Calculated properties

With r2SCAN+rVV10, we obtain for olivine-type LiNiPO₄ a cohesive energy of 5.28 eV per atom.